DFT results

Crystal, Case, Functional, Remark, Result
bare ruthenium(0001), "reaction Ru(dmbd)(CO)3 → Ru(dmbd)(CO)2* + CO* (Ru(dmbd)(CO)3 = tricarbonyl(2,3-dimethylbutadiene)ruthenium) at a full inhibitor layer of ethanol (bound by EtOH → C2H5O* + ½ H2; 5.7 per nm²), less one molecule per cell,, lateral cell area: 1.57 nm²", r2SCAN+rVV10, "not checked against measurements; the inhibitors move aside, over an unknown barrier", "reaction energy with the products still adsorbed, referenced to the separated reactants -2.21 eV"
HF decomposition (HF* → F* + H*) over O-modified Mo(110) with 10.7 O adatoms per nm², simulation cell of 1.12 nm² in the surface plane, optB88-vdW//rev-vdW-DF2, not checked against measurements; the layer rearranges into a lower form than its reference; the layer has a lower arrangement that the search missed, ΔE of reaction with adsorbates at infinite separation -1.17 eV